W on Hf's site near the interface of monoclinic HfO2(001) on amorphous SiO2, 1.1 Å into the monoclinic HfO2 from interface 2, at a site bonded to 7 O | HISS (remark: one site in one model; shallow levels aren't counted; includes a wider rearrangement of the stack) | thermodynamically stable charge state at E_F = E_VBM of monoclinic HfO2 2 e | most stable charge state with the Fermi level at the conduction-band minimum of monoclinic HfO2 -3 e